Simulation summary

* a-In-Ga-O (cation ratio In:Ga = 1:2), O atom (neighbours Ga at 1.83 Å (which has 4 O), In at 2.07 Å (4 O), In at 2.13 Å (6 O)), defect-free, quenched sample 1, 1 eV broadening, energy scale calibrated to ZnO's measured peak: r2SCAN with a full core hole (remark: not checked against measurements; a learned potential made the glass) peak cross-section of the O K-edge absorption (1st of 2 peaks) 1.37 Mb, peak cross-section of the O K-edge absorption (2nd of 2 peaks) 0.80 Mb